Formula  Functional  Remark  Thermochemical reaction threshold ΔE(0 K) [eV]
dissociative electron attachment to gas-phase TeBr yielding Br⁻ and Te  ωB97M-V//ωB97X-D3(BJ)  not checked against measurements  -1.09
gas-phase dissociative ionization e⁻ + NiMe2 → NiMe⁺ + CH3 + 2 e⁻  CCSD(T)//ωB97X-D3(BJ)  not checked against measurements; a ground state's spin is unsure  9.92
the gas-phase ion-pair formation e⁻ + AlCl(OH) → AlCl⁺ + OH⁻ + e⁻  B2GP-PLYP-D3(BJ)//ωB97X-D3(BJ)  not checked against measurements  10.82
ion-pair production in the gas phase (e + NHBr → NH⁺ + Br⁻ + e)  ωB97M-V//ωB97X-D3(BJ)  not checked against measurements; a ground state's spin is unsure  12.30